DFT results

Q: What does HISS give for a pair made of W substituting for Hf and a Hf vacancy defect in baddeleyite-type HfO$_2$ (total spin moment of 0 μB in the 0 charge state and 1 μB in the -1 charge state) (remark: one charge is never the lowest (negative U); the carrier changes its orbital on the way; one vibration describes it poorly; from an extrapolated curve; such barriers missed their lab check, and real ones can be far lower)?
A: The classical activation energy for electron capture at charge 0, from the CC diagram is 0.04 eV and the non-radiative electron-capture barrier by Marcus theory, starting from charge state 0 is 0.12 eV.

Task: estimate the PBEsol result for the band of the O-H stretch of OH bonded to Si (one mode per cell) at the reacting site after the step Sn-O-H* + HfCl4 → Sn-O-HfCl3* + HCl (earlier: SnCl4 binds at O-H and loses Cl as HCl, then H2O replaces the grafted group's Cl with OH, releasing HCl (three times)) on α-cristobalite SiO2(101) with 4.9 single silanols per nm² (1.6 nm² cell) (remark: not checked against measurements; the product may have lower forms; rough, from few k-points).
Answer: infrared band strength per cell, summed over the two in-plane axes 330 km/mol

Task: estimate the r2SCAN result for a Ga atom (bonded to 4 O at 1.80 to 1.90 Å) in amorphous In-Ga-Zn oxide (In:Ga:Zn = 1:3:2) (defect-free, quenched sample 6) (remark: such values missed their lab check; a learned potential made the glass; the sign means little, as η is near 1).
Answer: gallium-71 quadrupolar coupling C_Q -15.7 MHz and EFG tensor asymmetry 0.96

Q: What does r2SCAN+rVV10//rev-vdW-DF2 give for CH$_3$OH* dissociation to CH$_3$O* + H* on (CH$_3$)$_3$CN/Mo(110) with 2.9 (CH$_3$)$_3$CN species/nm² (A = 1.75 nm²) (remark: not checked against measurements)?
A: The reaction energy E$_{rxn}$, non-interacting separate adsorbates is -1.86 eV.

Q: What does r2SCAN give for Cd-doped AlSb (F-43m, 6.25% of Al sites substituted, 1.1×10²¹ cm⁻³) (periodic neutral dopants, pristine r2SCAN+rVV10 cell) (remark: not checked against measurements)?
A: The spin-orbit-induced change in the band-filling energy E$_v$ − E$_F$ of the undoped host at equivalent rigid-band hole doping is 0.159 eV.

Task: estimate the rev-vdW-DF2 result for SiHCl2 adsorbed on Si-terminated C54-TiSi2(111) precovered with 3.9 (Cp) per nm² (A = 1.82 nm²) (remark: the layer has a lower arrangement that the search missed).
Answer: net Bader charge of the adsorbate -0.53 e, adsorption-induced work function shift Δφ 0.16 eV and harmonic ν$_{max}$ of the adsorbate 2137 cm-1

Q: What does r2SCAN+rVV10 give for one triplet O2 molecule in ZrO$_2$ glass (static structure, most stable location in one simulation box, center-to-nearest-atom distance in undisturbed glass: 1.36 Å, shortest contact: O···Zr 2.32 Å) (remark: a learned potential made the glass; bonds of the glass change; the search can miss sites where the gas takes an electron or reacts; the gas is partly an ion, which semilocal DFT favours; some of the gas's spin passes to the glass)?
A: The overall charge on the molecule by Bader partitioning is -0.83 e, the fraction of the gas-phase spin moment remaining localized on the molecule is 0.47, the bond length r of the molecule is 1.334 angstrom, the Δr$_{max}$ of the host atoms is 1.72 angstrom, the energy cost of deforming the glass is 3.00 eV and the locked-in strain energy following removal of the guest species is 0.16 eV.

Q: What does HSE06-D3(BJ)//r2SCAN+rVV10 give for the etch step (*Ge)2(*GeCl)GeCl + HF(g) → (*Ge)2GeClF + *GeHCl (HF breaking the Ge-Ge dimer bond) on Ge(100)-(2×1), with one Cl on each dimer atom (1.28 nm² cell) (remark: r2SCAN+rVV10 missed its lab check on barriers)?
A: The activation barrier relative to the adsorbed reactants is 1.63 eV and the overall reaction barrier, taken as the greatest climb from any state to one after it is 1.63 eV.

Task: estimate the RPBE//rev-vdW-DF2 result for the reaction Ir(EtCp)(cod)* → Ir(EtCp)* + cod* on Ir(211) precovered with 7.7 CO per nm² (1.82 nm² cell, cod: 1,5-cyclooctadiene) (remark: the path may rise further; only an estimate, as no saddle converged).
Answer: transition-state energy referenced to the vapor-phase reactant 5.40 eV

Q: What does RPBE//r2SCAN+rVV10 give for the reaction Hf* + F* + SiH4(g) → HfH* + SiH3F(g) at a top Hf atom (originally bonded to 6 F) on HfF$_4$(-111) surface (cell area 1.78 nm²) (remark: not checked against measurements)?
A: The ligand-uptake reaction energy is 0.71 eV.

Task: estimate the RPBE-D3//r2SCAN+rVV10 result for CF$_4$ on bare beta-Si$_3$N$_4$(0001) (coverage 0.67 per nm², reacted: split into CF2 (on N) and 2 × F (on Si), 2 C-F bonds opened) (remark: not checked against measurements; the surface is metastable, as it has a lower form; other products may be lower).
Answer: adsorption energy with surface reaction, referenced to the gas-phase molecule (exothermic negative) -5.03 eV

Q: What does r2SCAN ΔSCF on r2SCAN+rVV10 geometries give for a C atom (bonded to 2 C and N) of intact adsorbed aniline on fluorinated wurtzite ZnO(10-10), with 11.9 F per nm² (coverage 0.75 per nm²) (remark: not checked against measurements; the surface is metastable, as it has a lower form; a bond of the surface opens)?
A: The C 1s CLS (ref. C bonded to N and 2 C in gaseous aniline) is 0.87 eV, the initial-state part of the C 1s shift (relative to C bonded to N and 2 C in gaseous aniline) is 1.85 eV and the final-state (screening) part of the C 1s shift (relative to C bonded to N and 2 C in gaseous aniline) is -0.98 eV.